Sc3Fe2Co6Ni (space group R-3m) by PBEsol => energy of formation -0.26 eV per atom
Y₄AlSb₅ (yttrium aluminum antimonide) (space group No. 87) by HSE06 => density of states within about 0.2 eV of the Fermi level 0.210 states/eV per atom
Pb2CdS2Se (space group C2) by r²SCAN+SOC (remark: doubtful) => mean electron mass 0.21 electron masses
intermetallic Ru₃NiAl₄ (space group No. 65), -0.8% uniaxial strain along [001] by MACE-MPA-0 (machine-learned potential) => energy relative to the unstrained cell 0.803 meV/atom, uniaxial stress, positive in tension -2.430 GPa
C₁₆H₁₄IN₃O₂ (space group No. 1) by r²SCAN+D3(BJ) => calculated band gap 3.21 eV
Cd4MnS4Se (space group I-4), spins alternating (001) planes by PBEsol => volume 24.3 Å³ per atom
ScTi₅N₆ (scandium titanium nitride) (space group No. 12), at 8 GPa by r²SCAN => density of states within about 0.4 eV of the Fermi level 0.365 states/eV per atom
intermetallic TaNbMo₈ (space group No. 83), +1% biaxial strain in the (100) plane by CHGNet 0.3.0 (machine-learned potential) => volume 16.4 Å³ per atom
CaBi₂S₄ (calcium bismuth sulfide) (space group No. 166) by r²SCAN+D3(BJ) => calculated band gap 1.55 eV
barium nickelate (BaNiO₃) (space group No. 186), +2% biaxial strain in the (10-10) plane by HSE06 => calculated band gap 3.07 eV
PdInF₆ (palladium indium fluoride) (space group No. 12) by rev-vdW-DF2 => energy of formation -1.83 eV per atom
F1 Mn1 N1 (space group No. 31), at 4 GPa by PBEsol (remark: doubtful: it relaxed to a cell whose proportions differ from the given one's by over 8%) => volume 9.4 Å³ per atom
Ge1 S4 Si1 (space group No. 82), -3% biaxial strain in the (100) plane by HSE06 (remark: doubtful) => hole mass (harmonic mean over directions) 1.063 m_e
RuAg2Cu3 (space group P3m1) by r²SCAN => calculated band gap 0.00 eV
intermetallic FePd₆Ni₂ (space group No. 69) by PBEsol => volume 13.4 Å³ per atom
Mn6GaGe (space group P4/mmm), +2% biaxial strain in the (100) plane, other dimensions held by HSE06 => calculated band gap 0.00 eV